{"compound": "alpha-quartz SiO2", "space_group": "P3221", "system": "Hf on Si's site next to S on O's site", "method": "r2SCAN", "E_bind ((Hf(Si)–S(O)) (q = +1) from Hf(Si) (q = 0) + S(O) (q = +1), positive = bound) [eV]": 0.67, "E_bind ((Hf(Si)–S(O)) (q = 0) from Hf(Si) (q = 0) + S(O) (q = 0), positive = bound) [eV]": 0.14}
{"compound": "red copper oxide", "space_group": "Pn-3m", "system": "nearest-neighbor V(Cu)–Zn(Cu) pair", "method": "HSE06", "remark": "the host may rearrange around v_Cu(0)", "E_bind (E_F at the VBM, positive = bound) [eV]": 1.21, "E_bind (neutral defects, positive = bound) [eV]": 2.59}
{"compound": "monoclinic zirconium(IV) oxide", "system": "nearest-neighbor H(i)–Si(Zr) pair", "method": "HSE06", "E_bind ((Si(Zr)–H(i)) (q = +1) from Si(Zr) (q = 0) + H(i) (q = +1), positive = bound) [eV]": 0.76, "E_bind ((Si(Zr)–H(i)) (q = -1) from Si(Zr) (q = 0) + H(i) (q = -1), positive = bound) [eV]": 1.74}
{"compound": "beta-Si3N4", "space_group": "P63/m", "system": "P on Si's site next to a vacancy of Si", "method": "HSE06", "remark": "P_Si–v_Si(-5) may not be converged; P_Si–v_Si can rearrange into a lower defect; some electrons of P_Si(-3) may be the host's own; v_Si(-4) may not be converged; v_Si can rearrange into a lower defect", "E_bind (E_F at the CBM, positive = bound) [eV]": -2.03}
{"compound": "bixbyite In2O3", "space_group": "Ia-3", "system": "F on O's site next to Si on In's site", "method": "HSE06", "E_bind (Fermi level at the host's own trapped hole's level, positive = bound) [eV]": 0.20, "E_bind (E_F at midgap, positive = bound) [eV]": 0.20, "E_bind (E_F at the CBM, positive = bound) [eV]": 0.20, "E_bind (neutral defects, positive = bound) [eV]": 0.20}
{"compound": "4H-SiC", "space_group": "P63mc", "system": "Sc on Si's site next to interstitial C", "method": "HSE06", "remark": "Sc_Si–C_i(+3) can rearrange into a lower defect; Sc_Si–C_i(+3) may not be converged", "E_bind (E_F at the VBM, positive = bound) [eV]": 1.36}
{"compound": "InGaZnO4", "space_group": "P2/m", "system": "Ga on Zn's site next to N on O's site, an ordered alloy", "method": "r2SCAN", "remark": "Ga_Zn–N_O(+4) may not be converged; the host may rearrange around N_O(+3); N_O(+3) may not be converged", "E_bind ((Ga(Zn)–N(O)) (q = +4) from Ga(Zn) (q = +1) + N(O) (q = +3), positive = bound) [eV]": -1.33}
{"compound": "carbon", "space_group": "Fd-3m", "system": "nearest-neighbor V(C)–S(C) pair", "method": "r2SCAN", "E_bind ((S(C)–V(C)) (q = 0) from S(C) (q = +1) + V(C) (q = -1), positive = bound) [eV]": 9.15, "E_bind ((S(C)–V(C)) (q = -1) from S(C) (q = 0) + V(C) (q = -1), positive = bound) [eV]": 9.40, "E_bind ((S(C)–V(C)) (q = -2) from S(C) (q = 0) + V(C) (q = -2), positive = bound) [eV]": 9.61}
{"compound": "hafnium(IV) oxide", "space_group": "Pca21", "system": "nearest-neighbor Zr(Hf)–Sr(Hf) pair", "method": "HSE06", "remark": "the host may rearrange around Sr_Hf–Zr_Hf(+2); the host may rearrange around Sr_Hf(+2)", "E_bind (Fermi level at the host's own trapped hole's level, positive = bound) [eV]": 0.02}
{"compound": "HfZrO4", "space_group": "Pc", "system": "Al on Hf's site next to La on Hf's site, an ordered alloy", "method": "HSE06", "remark": "the host may rearrange around Al_Hf–La_Hf(0)", "E_bind (neutral defects, positive = bound) [eV]": 1.59}
{"compound": "monoclinic gallium sesquioxide", "system": "nearest-neighbor O(i)–Ge(Ga) pair", "method": "PBE0", "E_bind ((Ge(Ga)–O(i)) (q = +2) from Ge(Ga) (q = +1) + O(i) (q = +1), positive = bound) [eV]": -0.61, "E_bind ((Ge(Ga)–O(i)) (q = +1) from Ge(Ga) (q = +1) + O(i) (q = 0), positive = bound) [eV]": -0.02, "E_bind ((Ge(Ga)–O(i)) (q = -1) from Ge(Ga) (q = +1) + O(i) (q = -2), positive = bound) [eV]": 1.21}
{"compound": "α-quartz germanium(IV) oxide", "space_group": "P3121", "system": "nearest-neighbor F(O)–Al(Ge) pair", "method": "HSE06", "E_bind (Fermi level at the host's own trapped hole's level, positive = bound) [eV]": 0.16, "E_bind (E_F at midgap, positive = bound) [eV]": 1.53, "E_bind (neutral defects, positive = bound) [eV]": 4.77}
{"compound": "zinc-blende SiGe", "system": "nearest-neighbor F(i)–B(Si) pair, modeled as an ordered alloy", "method": "r2SCAN", "remark": "B_Si–F_i(0) can rearrange into a lower defect; B_Si–F_i can rearrange into a lower defect; B_Si(-1) can rearrange into a lower defect; F_i(+1) can rearrange into a lower defect; F_i can rearrange into a lower defect", "E_bind ((B(Si)–F(i)) (q = 0) from B(Si) (q = -1) + F(i) (q = +1), positive = bound) [eV]": 0.50}
{"compound": "elemental silicon", "system": "nearest-neighbor Na(i)–B(Si) pair", "method": "HSE06", "E_bind ((B(Si)–Na(i)) (q = 0) from B(Si) (q = -1) + Na(i) (q = +1), positive = bound) [eV]": 0.28}
{"compound": "cassiterite (tin(IV) oxide)", "system": "nearest-neighbor Nb(Sn)–In(Sn) pair", "method": "HSE06", "E_bind ((In(Sn)–Nb(Sn)) (q = +1) from In(Sn) (q = 0) + Nb(Sn) (q = +1), positive = bound) [eV]": 0.39, "E_bind ((In(Sn)–Nb(Sn)) (q = 0) from In(Sn) (q = -1) + Nb(Sn) (q = +1), positive = bound) [eV]": 0.70}
{"compound": "sinoite (disilicon dinitride oxide)", "system": "nearest-neighbor V(N)–F(O) pair", "method": "HSE06", "remark": "F_O–v_N can rearrange into a lower defect; v_N(+3) can rearrange into a lower defect; v_N can rearrange into a lower defect", "E_bind (E_F at the VBM, positive = bound) [eV]": -1.33}